DFT results

According to a mean-field microkinetic model on rev-vdW-DF2 (worse than guessing on published processes), the CpRh(COD)/O2/H2 thermal ALD process for Rh on Rh(111) (doses: 10 Pa for 2 s then 100 Pa for 10 s then 100 Pa for 10 s, with 5 s purges, cod: 1,5-cyclooctadiene) (remark: this model missed its lab check; the model has no sink for the precursor's carbon, so any that stays limits growth; self-limited growth) has a net Rh growth per cycle at 200 °C of 1.1 atoms/nm², a net Rh growth per cycle at 300 °C of 1.4 atoms/nm² and a net Rh growth per cycle at 400 °C of 1.3 atoms/nm².